Computed values

PET-MAD-S 1.6+D3(BJ) (machine-learned potential) predicts that In₉AlGa₂Te₃Se₉ in P31m has an energy of mixing from In3GaTeSe3 and In3AlTeSe3 in the P3m1 structure of -1.631 meV/atom.